DFT results

a freestanding (100)-oriented brookite (Pbca) TiO2 film 6 cation layers thick (indexed on a 9.2 × 5.4 × 5.1 Å cell, at -2% biaxial strain, bare) was studied in r2SCAN on r2SCAN+rVV10 geometries (remark: not checked against measurements; these methods wrongly put other TiO2 phases below rutile), where its energy relative to the bulk rutile (P42/mnm) phase without strain equals 363.7 meV per cation and its energy of the equally strained crystal that it was cut from relative to the bulk rutile (P42/mnm) phase without strain equals -0.8 meV per cation. Within r2SCAN+rVV10, the reaction P-O + H2 → P-H + H-O of one molecule with one P-O bond in borophosphosilicate glass with three B and two P to 14 Si (modelled as Si28B6P4O75) (at one 1.57 Å bond picked as typical, with the attacked P bonded to 4 O, and the leaving O to 1 P and 1 Si at an angle of 128° to the bond) (remark: this method missed its lab check on reaction energies; the glass is a bond-switching model) is found to have a ΔE_r with respect to the isolated gas molecule and the empty glass host (exothermic if < 0) of 0.50 eV. Within r2SCAN + T-matrix and Boltzmann transport, boron on the nitrogen site (B_N) in wurtzite aluminum nitride (charge +4, B relaxed off the site, like an interstitial beside a vacancy, no free-carrier scattering, 1e20 defects/cm³) (remark: this method missed its lab check on dopants that give free carriers; the defect's scattering is probably a little low) is found to have a phonon thermal conductivity normal to the c-axis at 300 K of 114 W/m·K and a lattice thermal conductivity along the c axis at 300 K of 105 W/m·K. Within B3LYP-D4/C-PCM, the first transition state in the aqueous cleavage of the Si-O bond of Si(CH3)2(OH)-OSiH3 (a cluster model of a low-k organosilicate) by OH⁻ (3 further explicit waters, etchant at 1 mol/L, associative path; at this point: Si-O forms) is found to have a Si-O bond distance (bond to the leaving group) of 1.710 Å, an imag. freq. (abs. value) of 113 cm^-1, a r(Si–O, forming) of 2.476 Å and an angle between the forming bond and the leaving-group bond of 173 deg. Within r2SCAN+rVV10, a single Ge adatom on bare Ge(100), with buckled dimers (p(2×2)) is found to have a shortest adatom–Ge bond length at the saddle point of the hop with the lowest activation energy of 2.38 Å, a vertical distance above the clean surface's outermost atom at the saddle of the minimum-barrier hop of 1.21 Å, a QTAIM (Bader) charge at the saddle point of the lowest-barrier hop of 0.23 e and an abs(μ_spin) on the adatom (Hirshfeld, easiest-hop saddle) of 0.00 μ_B. Tungsten on the hafnium site (W_Hf) in baddeleyite-type hafnium oxide (charge -1, spin 3/2, about C1 symmetry, nucleus: Hf with 7 O at 2.02 to 2.26 Å, 3.35 Å from the atom with the most spin) was studied in DD-PBE0 on HSE06 geometries (remark: hardly checked against measurements for such a metal; the isotropic part lacks core polarization), where its ¹⁷⁷Hf isotropic hyperfine parameter a_iso equals 5.52 MHz and its ¹⁷⁷Hf anisotropic hyperfine parameter b (A∥ = a + 2b) equals -0.23 MHz. Within ωB97M-V//ωB97X-D3(BJ), electron-impact ion-pair formation from gas-phase MoO2ClI giving MoO2Cl⁺ and I⁻ (remark: not checked against measurements) is found to have a thermodynamic threshold (T = 0 K) of 9.15 eV. dissociative electron attachment to gas-phase MoO2Br2 yielding Br⁻ and MoO2Br was studied in B2GP-PLYP-D3(BJ)//ωB97X-D3(BJ) (remark: not checked against measurements), where its thermodynamic threshold (T = 0 K) equals 0.58 eV.